Calculated properties

* ZnFeVO₄ (C2/m): r2SCAN+U (remark: without LO-TO splitting) highest phonon wavenumber at q = 0 (without LO–TO splitting) 672 cm⁻¹
* Sn₃As₂S₆ (P3̄), conduction electrons: HSE06 + spin-orbit coupling thermopower S with 1e+18 carriers/cm³ at 300 K -627 uV/K, thermopower S with 1e+19 carriers/cm³ at 300 K -430 uV/K, thermopower S with 1e+20 carriers/cm³ at 300 K -241 uV/K, thermopower S with 1e+21 carriers/cm³ at 300 K -87 uV/K